Computed values

compound & space group & functional & result \\
\hline
BiSm3O6 & #148 & r2SCAN & elongation of the Wulff shape 1; flatness of the Wulff polyhedron 1.01; fraction of the Wulff shape covered by the predominant {hkl} family 21 %; weighted surface energy of the Wulff shape 0.93 J/m^2; formation energy of a 5 nm nanoparticle -2.951 eV atom⁻¹; sphericity Ψ of the equilibrium particle shape 0.95 \\
TiSc2N3 & #139 & r2SCAN & elongation of the Wulff shape 1; flatness of the Wulff polyhedron 1.023; weighted surface energy of the Wulff shape 1.31 J/m^2; formation energy of a 5 nm nanoparticle -1.953 eV atom⁻¹; sphericity Ψ of the equilibrium particle shape 0.81 \\